Q: What does r2SCAN+rVV10 give for rhombohedral Sr$_{5}$Bi$_{2}$Te$_{2}$ (space group R3)?
A: The modulus of rigidity is 18 GPa and the Young's modulus (Y) is 45 GPa.

Q: What does DFT (r2SCAN) give for B6PoO12 (space group R-3)?
A: The modulus of rigidity is 19 GPa and the Young's modulus (Y) is 44 GPa.

Task: estimate the DFT (r2SCAN) result for Th4PdAu (space group I422).
Answer: modulus of rigidity 23 GPa and Young's modulus (Y) 64 GPa

Q: What does DFT (r2SCAN) give for orthorhombic RhPO$_{4}$ (space group Pnma)?
A: The modulus of rigidity is 69 GPa and the Young's modulus (Y) is 171 GPa.

Q: What does DFT (r2SCAN) give for orthorhombic Nb$_{4}$Ni$_{3}$Ge$_{7}$ (space group F222)?
A: The modulus of rigidity is 73 GPa and the Young's modulus (Y) is 190 GPa.

Task: estimate the DFT (r2SCAN) result for orthorhombic AgNb$_{2}$O$_{6}$ (space group Pbcn).
Answer: modulus of rigidity 54 GPa and Young's modulus (Y) 141 GPa

Task: estimate the r2SCAN+rVV10 result for tetragonal Cs$_{2}$Cd$_{6}$S$_{7}$ (space group P4$_{2}$nm).
Answer: modulus of rigidity 13 GPa and Young's modulus (Y) 36 GPa

Q: What does r2SCAN+rVV10 give for hexagonal KNbSe$_{2}$ (space group P6$_{3}$/mmc)?
A: The modulus of rigidity is 41 GPa and the Young's modulus (Y) is 102 GPa.

Task: estimate the DFT (r2SCAN) result for rhombohedral Ga$_{2}$GeAs$_{2}$ (space group R3m).
Answer: modulus of rigidity 49 GPa and Young's modulus (Y) 119 GPa

Q: What does r2SCAN+U+rVV10 give for triclinic Mo$_{9}$O$_{23}$F$_{8}$ (space group P1)?
A: The modulus of rigidity is 17 GPa and the Young's modulus (Y) is 43 GPa.

Task: estimate the DFT (r2SCAN) result for hexagonal SiN (space group P6$_{3}$/mmc).
Answer: modulus of rigidity 59 GPa and Young's modulus (Y) 142 GPa

Task: estimate the DFT (PBEsol) result for LaB2C2 (space group P4/mbm).
Answer: modulus of rigidity 122 GPa and Young's modulus (Y) 296 GPa